crystal & symmetry & case & functional & remark & energy of formation [eV] \\
\hline
MgRhCo$_2$C & P4/mmm, No. 123 & neutral point defect C$_{Co}$, 30-atom cell, from the pure elements & HSE & doubtful: it includes the strain energy of another functional's geometry & 1.91 \\